DFT results

FeMnZrHf (space group F-43m), neutral zirconium-on-hafnium antisite defect (Zr_Hf), 32 atoms per supercell by PBEsol+DMFT → largest lasting moment of a d shell in the paramagnet 0.517 μB, largest instantaneous moment of a d shell 1.899 μB
ZnNiAs (space group F-43m), silver-for-nickel substitution (Ag_Ni), on 1 of 8 sublattice sites by PBEsol+DMFT → largest lasting moment of a d shell in the paramagnet 0.039 μB, largest instantaneous moment of a d shell 0.949 μB
B2 AlRh, scandium-for-rhodium substitution (Sc_Rh), on 1 of 16 sublattice sites by PBEsol+DMFT → largest lasting moment of a d shell in the paramagnet 0.083 μB, largest instantaneous moment of a d shell 1.135 μB
BiNiLa (space group F-43m) by PBEsol+DMFT → largest lasting moment of a d shell in the paramagnet 0.018 μB, largest instantaneous moment of a d shell 0.956 μB
V2CS2 (space group P-3m1), neutral carbon vacancy (Vac_C), 35 atoms per supercell by PBEsol+DMFT → largest lasting moment of a d shell in the paramagnet 0.223 μB, largest instantaneous moment of a d shell 1.779 μB
Rb2TiF5 (space group Immm) by PBEsol+DMFT → largest lasting moment of a d shell in the paramagnet 0.975 μB, largest instantaneous moment of a d shell 1.209 μB
Zr4NbN4 (space group I4/m) by PBEsol+DMFT → largest lasting moment of a d shell in the paramagnet 0.148 μB, largest instantaneous moment of a d shell 1.663 μB
V6GeAs (space group Pm-3) by PBEsol+DMFT → largest lasting moment of a d shell in the paramagnet 0.220 μB, largest instantaneous moment of a d shell 1.872 μB, mass enhancement of the quasiparticles 1.290